Computed values

- Pb2CGe in P3m1: DFT-PBE (remark: doubtful) DOS near E$_F$ (about ±0.2 eV) 0.294 states/eV per atom
- Zr$_3$V$_2$N$_5$ in #166, pressurized to 15 GPa: MS2 DOS near E$_F$ (about ±0.2 eV) 0.460 states/eV per atom
- antiperovskite La$_3$AlC, +2.4% shear deformation between [110] and [001]: r2SCAN+rVV10 DOS near E$_F$ (about ±0.2 eV) 0.613 states/eV per atom, strain energy 1.859 meV atom⁻¹, shear stress σ$_s$ 0.888 GPa
- SnCdTeSe in #5: DFT-PBE DOS near E$_F$ (about ±0.2 eV) 0.212 states/eV per atom, polycrystalline shear modulus in the Voigt-Reuss-Hill approximation 14.09 GPa, Hill Young's modulus E$_H$ 37.05 GPa
- Sr$_4$Al$_2$PN in #38, constrained to the Sr$_4$In$_2$PN lattice: DFT-PBE (remark: doubtful: the average over energy may be far from the value at the Fermi level itself, and can even change the other way) DOS near E$_F$ (about ±0.2 eV) 0.524 states/eV per atom
- divanadium pentoxide in #139: DFT-PBE DOS near E$_F$ (about ±0.2 eV) 0.309 states/eV per atom
- Hf$_4$MoSe$_{10}$, atomically thin sheet: DFT (LDA) DOS near E$_F$ (about ±0.2 eV) 0.453 states/eV per atom
- Ir2GeSi in P21, +0.75% biaxial strain in the (001) plane: PBE+rVV10L (remark: doubtful) DOS near E$_F$ (about ±0.2 eV) 0.122 states/eV per atom
- orthorhombic Fe4ZnB4Si in Cmmm, spins alternating (001) planes: DFT-PBEsol DOS near E$_F$ (about ±0.2 eV) 0.544 states/eV per atom, highest spin moment of any atom 0.873 μB, E − E$_{FM}$ (reference started ferromagnetic) 10.14 meV per Fe atom
- delta′-NbN in P63/mmc, +1.6% biaxial strain in the (0001) plane: DFT-PBE DOS near E$_F$ (about ±0.2 eV) 0.225 states/eV per atom, mean magnitude of the group velocity on the Fermi surface 4.629 10⁵ m/s, strain energy 11.61 meV atom⁻¹, average in-plane stress (tensile positive) 10.63 GPa
- Au3Ag3Ga2 in P-6m2, on the lattice of Au3Ag3Sn2: DFT-PBEsol DOS near E$_F$ (about ±0.2 eV) 0.406 states/eV per atom
- Si3CGe2 in P3m1, -1.5% biaxial strain in the (10-10) plane: revPBE DOS near E$_F$ (about ±0.2 eV) 0.130 states/eV per atom
- FeCoPtRh in Pmmm, on the lattice of FeCoPtNi: DFT-PBEsol DOS near E$_F$ (about ±0.2 eV) 1.129 states/eV per atom, mean magnitude of the group velocity on the Fermi surface 3.063 10⁵ m/s, degree of spin polarisation around E$_F$ 17.91 %, highest spin moment of any atom 2.650 μB
- CrWN$_2$ in #25, under uniaxial strain of -2% in the [010] direction: PW91 DOS near E$_F$ (about ±0.2 eV) 0.611 states/eV per atom, mean magnitude of the group velocity on the Fermi surface 3.377 10⁵ m/s
- CrNbS4 in P-6m2: DFT-PBE (remark: doubtful) DOS near E$_F$ (about ±0.2 eV) 0.480 states/eV per atom
- LiInV$_2$O$_6$ in #123: DFT-PBEsol DOS near E$_F$ (about ±0.2 eV) 0.393 states/eV per atom